Computed values

Ca2YSe (calcium yttrium selenide) (space group P4/nmm) by r²SCAN -> total magnetic moment per atom 0.00 Bohr magnetons per atom
Zr2Co3RhIn2 (space group Pn-3m) by r²SCAN -> ρ_calc 8.94 g/cc, formation energy with respect to competing phases 4 meV/atom, cohesive energy (E_coh) 4.91 eV atom⁻¹, electronic DOS g(EF) 0.31 per eV per atom
Zn2Sb2S5 (space group Pm) by r2SCAN+rVV10 -> formation energy from the elements -0.58 eV atom⁻¹
Li4TaO4 (lithium tantalum oxide) (space group I4/m) by r²SCAN -> K0 82 GPa
Mg2Ta2O5 (magnesium tantalum oxide) (space group Im-3m) by r²SCAN -> ρ_calc 8.34 g/cc, formation energy with respect to competing phases 152 meV/atom, cohesive energy (E_coh) 6.40 eV atom⁻¹, electronic DOS g(EF) 0.41 per eV per atom
Mn2SnGe (manganese tin germanide) (space group Cmcm) by r²SCAN -> maximum atomic magnetic moment μ_max 3.63 μB, saturation magnetization 0.00 T, magnitude of the spin polarisation P at the Fermi energy 0.00 %, E(lowest non-FM order) − E(FM) -66 meV per magnetic atom
CaSeO4 (calcium selenate) (space group P2/c) by DD-r2SCANH with spin-orbit coupling -> bandgap difference (lowest direct − fundamental, DD-r2SCANH) 0.00 eV
Cs10Rb2TiPb5Sn3S4 (space group P1) by r2SCAN+rVV10 -> total magnetic moment per atom 0.00 Bohr magnetons per atom
Ti2V2C7S8 (space group P3) by r²SCAN (remark: the magnetic order is undecided) -> maximum atomic magnetic moment μ_max 1.00 μB, saturation magnetization 0.08 T, magnitude of the spin polarisation P at the Fermi energy 22 %, E(lowest non-FM order) − E(FM) 0.0 meV per magnetic atom
Sc6Rh8Ir8Ge7 (scandium rhodium iridium germanide) (space group Fm-3m) by r²SCAN -> modulus of rigidity 70 GPa, Young's modulus E 188 GPa
LiCu3Ga4S8 (lithium copper gallium sulfide) (space group P-4) by r²SCAN -> modulus of rigidity 35 GPa, Young's modulus E 92 GPa
HgIn2GeAs4 (space group I-42m) by r²SCAN -> atomic volume 26.9 Å3/atom
ScFe2P (scandium iron phosphide) (space group Fm-3m) by r²SCAN -> modulus of rigidity 110 GPa, Young's modulus E 282 GPa
Co2Sb2O5 (space group C2/c) by r2SCAN+U+rVV10 -> maximum atomic magnetic moment μ_max 2.47 μB, saturation magnetization 0.00 T, E(lowest non-FM order) − E(FM) -23 meV per magnetic atom
TlFeO(CO3) (space group P-1) by r2SCAN+U -> ρ_calc 6.25 g/cc, formation energy with respect to competing phases 36 meV/atom
Ca4O3 (space group Pmmm) by r²SCAN -> ρ_calc 2.85 g/cc, formation energy with respect to competing phases 36 meV/atom, cohesive energy (E_coh) 5.13 eV atom⁻¹, electronic DOS g(EF) 0.14 per eV per atom